Calculated properties

Q: What does DFT-PBEsol give for the band of the Si-O stretch of OH bonded to Si (mixed with the symmetric Si-O stretch of OH bonded to Si; motion of the slab's own bonds; the 3rd highest in wavenumber of 3 such; one mode per cell) at the reacting site after the step O-H* + SiMe3Cl → O-SiMe3* + HCl on a-SiO2 with 4.1 surface OH sites per nm² (cell covering 1.5 square nanometres) (remark: not checked against measurements; one small patch, and a learned potential made the glass; the product may have lower forms)?
A: The out-of-plane IR intensity per cell is 12 km/mol.